r2SCAN run on Sc3AsPO in P21/m finished: minimum scandium–oxygen bond distance d_min = 2.06 angstrom, minimum scandium–phosphorus bond distance d_min = 2.59 angstrom, minimum scandium–arsenic bond distance d_min = 2.72 angstrom
r2SCAN+rVV10 run on BaIn2Te4 in I4/m finished: minimum indium–tellurium bond distance d_min = 2.82 angstrom, minimum barium–tellurium bond distance d_min = 3.52 angstrom
r2SCAN run on CoPt12Zn3 in P4/mmm finished: minimum cobalt–platinum bond distance d_min = 2.73 angstrom, first-neighbor distance r(Pt–Pt) = 2.73 angstrom, minimum platinum–zinc bond distance d_min = 2.74 angstrom
r2SCAN run on VCr3Rh4 in I4/mmm finished: minimum chromium–rhodium bond distance d_min = 2.62 angstrom, minimum vanadium–rhodium bond distance d_min = 2.62 angstrom
r2SCAN+rVV10 run on Sr2AuAs in Amm2 finished: minimum gold–arsenic bond distance d_min = 3.00 angstrom, minimum strontium–arsenic bond distance d_min = 3.19 angstrom, minimum strontium–gold bond distance d_min = 3.19 angstrom
r2SCAN run on CrTi4Se8 in C2/m finished: minimum titanium–selenium bond distance d_min = 2.52 angstrom, minimum chromium–selenium bond distance d_min = 2.59 angstrom
r2SCAN+U run on Sr2MnFeO6 in Fm-3m finished: minimum manganese–oxygen bond distance d_min = 1.91 angstrom, minimum iron–oxygen bond distance d_min = 1.94 angstrom, minimum strontium–oxygen bond distance d_min = 2.72 angstrom
r2SCAN run on Ca5Ga2P6 in Pbam finished: first-neighbor distance r(P–P) = 2.25 angstrom, minimum gallium–phosphorus bond distance d_min = 2.37 angstrom, minimum calcium–phosphorus bond distance d_min = 2.90 angstrom
r2SCAN run on Ti5Pd6Al in Cmmm finished: minimum palladium–aluminum bond distance d_min = 2.68 angstrom, minimum titanium–palladium bond distance d_min = 2.72 angstrom
r2SCAN run on K3BiHg2O6 in C2/m finished: minimum bismuth–oxygen bond distance d_min = 2.03 angstrom, minimum mercury–oxygen bond distance d_min = 2.07 angstrom, minimum potassium–oxygen bond distance d_min = 2.63 angstrom
r2SCAN+rVV10 run on Sr(H2PO4)2 in P1 finished: minimum hydrogen–oxygen bond distance d_min = 0.98 angstrom, minimum phosphorus–oxygen bond distance d_min = 1.50 angstrom, minimum strontium–oxygen bond distance d_min = 2.49 angstrom
r2SCAN run on Pt2ZnAl in I4/mmm finished: minimum platinum–aluminum bond distance d_min = 2.67 angstrom, minimum platinum–zinc bond distance d_min = 2.67 angstrom